First-principles data

Q: What does HSE06-D3(BJ)//r2SCAN+rVV10 give for the reaction O-H* + HfCl4 → O-HfCl3* + HCl at a full inhibitor layer of butanethiol (bound by BuSH + OH* → C4H9S* + H2O; 3.8 per nm²), less one molecule per cell, on OH-covered m-HfO2(-111) (terminal hydroxyls: 2.3 nm⁻², bridging hydroxyls: 2.3 nm⁻²) (slab cell with a surface area of 1.31 nm²) (remark: not checked against measurements)?
A: The reaction energy (from the separated reactants to the adsorbed products) is -1.67 eV and the reaction energy (from the separated reactants to the separated products) is -1.26 eV.

Q: What does r2SCAN+rVV10 give for the reaction Mo(cht)(CO)3 → C10H7MoO3* + H* (by C-H scission, on the surface's metal atoms; Mo(cht)(CO)3 = tricarbonyl(cycloheptatriene)molybdenum) at a full inhibitor layer of trimethoxy(propyl)silane (bound by Si(nPr)(OMe)3 → SiC5H13O2* + CH3O*; 1.7 per nm²), less one molecule per cell, on bare TiN(100) surface (slab cell with a surface area of 1.78 nm²) (remark: not checked against measurements; its electronic state is in doubt)?
A: The reaction energy (from the separated reactants to the adsorbed products) is -1.30 eV.

Q: What does rev-vdW-DF2//r2SCAN+rVV10 give for the reaction O-[C3H9Si]* + LaCp3 → O-La(C5H5)2* + [C3H9Si]C5H5 (LaCp3 = tris(cyclopentadienyl)lanthanum) at a full inhibitor layer of (dimethylamino)trimethylsilane (bound by SiMe3(NMe2) + H* → SiC3H9* + C2H7N; 2.8 per nm²) on amorphous SiO2 surface bearing 4.1 OH groups per nm² (slab cell with a surface area of 1.45 nm²) (remark: not checked against measurements; one patch of a glass that a learned potential made; the slab has a lower form)?
A: The reaction energy (from the separated reactants to the adsorbed products) is 0.93 eV and the reaction energy (from the separated reactants to the separated products) is 0.59 eV.